Simulation summary

1. HInO2 (Pmn21): GGA-PBEsol me* 0.22 m0
2. cubic Si4GeC3 (P-43m, no. 215): GGA-PBEsol computed band-gap energy 0.0 eV
3. Zr4Mo2BN (P-3m1): GGA-PBEsol (remark: doubtful: it includes the strain energy of another functional's geometry) ΔHf -0.4 eV atom⁻¹
4. tetragonal Ba2TaHfO6 (P4/mmm, no. 123): MACE-MPA-0 (machine-learned potential) lowest zone-center optical phonon frequency (negative if imaginary) 79.35 cm^-1
5. tetragonal Fe3Co2Ni (P4/mmm, no. 123): GGA-PBE net spin moment 2.1 μB per atom
6. BiSbTe3, sheet: PBE0@PBE electron affinity 4.0 eV
7. orthorhombic ordered Ge0.5Si0.5O2 (Cmmm, no. 65), sheared by +4.5% between the [001] and [010] axes: GGA-PBE (remark: without LO-TO splitting) top zone-centre optical mode 848 cm^-1
8. cubic In3BP4 (P-43m, no. 215): GGA-PBEsol (remark: doubtful) relative permittivity εr (electronic contribution, averaged over directions) 13.43, direction-averaged n(0) 3.664
9. hexagonal TaVCo6 (P-6m2, no. 187), at 12 GPa: GGA-PBEsol density of states within about 0.2 eV of the Fermi energy 0.865 states/eV per atom
10. orthorhombic ZnGeN2 (Pna2_1, no. 33): GGA-PBEsol me* 0.18 m0
11. monoclinic ordered Ge1.5Si1.5N4 (Pm, no. 6), uniaxial strain ∥ [100]: +1%: HSE06@PBE computed band-gap energy 4.6 eV
12. rhombohedral VAl5 (R-3c, no. 167): GGA-PBE lattice parameter a 4.944 Å, c 26.09 Å, ρ_calc 3.352 g/cm^3, average nearest-neighbor distance ⟨dNN⟩ 2.708 Å, shortest Al–neighbor distance in the first coordination shell 2.705 Å, longest Al bond length in the first coordination shell 2.997 Å
13. Bi2RuVO6 (P4/mmm), at 4 GPa: r²SCAN (remark: doubtful) computed band-gap energy 0.0 eV
14. tetragonal ordered Sc0.5In0.5N (P4/mmm, no. 123), uniaxial strain ∥ [110]: +3.6%: GGA-PBE atomic volume 12 Å3/atom
15. AlGa5Se6, 2D form, ε_biax = -0.75% in plane: GGA-PBEsol (remark: doubtful) electron affinity 3.8 eV
16. InAlAsSb (Pmm2), -1.5% biaxial strain in the (100) plane: PET-OMAD-S (machine-learned potential) energy relative to the unstrained structure 3.703 meV per atom, average in-plane stress (tensile positive) -1.405 GPa